Computed values

Compound & Space group & Theory & Result \\
\hline
triclinic NiH$_{3}$F$_{6}$ & P$\bar{1}$, no. 2 & r2SCAN+U & crystal density 2.56 g cm⁻³; energy relative to the most stable decomposition products 56 meV/atom \\
NaGa2HfSiN5 & Pm & HSE06 & calculated E$_{g}$ 2.0 eV \\